Calculated properties

| compound | symmetry | theory | result |
|---|---|---|---|
| MgZrPt2Bi2 | I-42d | r²SCAN | solar energy absorption of an opaque layer 53 %; VLT (10 nm film) 21 %; spectral extent of optical hyperbolicity 0.00 eV; absorptive part ε_2 of the interband dielectric function averaged from 800 to 2500 nm 15 |
| orthorhombic MoRu3Sc2 | Cmmm, no. 65 | r²SCAN | shear modulus of elasticity 91.8 GPa; E 237 GPa; transverse contraction ratio 0.29; calculated density 8.60 g/cm3; incompressibility K 187 GPa; elastic anisotropy index Aᵁ 0.18 |
| monoclinic CdClO2Sb | P21/m, no. 11 | r²SCAN | average QTAIM charge of Cd 1.31 e; average QTAIM charge of Sb 1.94 e; average QTAIM charge of O -1.28 e; average QTAIM charge of Cl -0.69 e |
| monoclinic Cd3Sb3Tl2 | C2/m, no. 12 | r²SCAN+rVV10 | ΔE_hull 0.0 meV per atom; cohesive energy per atom 2.24 eV/atom; calculated density 7.91 g/cm3; DFT+SOC formation energy -0.077 eV/atom |
| LaMnIn5 | P4/mmm | r²SCAN | shear modulus of elasticity 31.0 GPa; E 78.2 GPa; transverse contraction ratio 0.26; calculated density 7.22 g/cm3; incompressibility K 54.0 GPa; elastic anisotropy index Aᵁ 0.12 |
| monoclinic Cu2Ni3Pt2 | C2/m, no. 12 | r²SCAN | Ni-projected spin moment magnitude from a calculation with spin-orbit coupling 0.70 μB; Pt-projected spin moment magnitude from a calculation with spin-orbit coupling 0.23 μB; net spin magnetic moment including spin–orbit interaction 2.39 μB per formula unit |
| tetragonal Ca2NiRh3Sb4 | P-4m2, no. 115 | r²SCAN | small-sphere absorption in water over the 400–700 nm range 28 μm²/μm³; small-sphere absorption in water over the 700–1350 nm range 7.3 μm²/μm³ |
| tetragonal RuScZn2 | I4/mmm, no. 139 | r²SCAN | calculated band-gap energy 0.00 eV |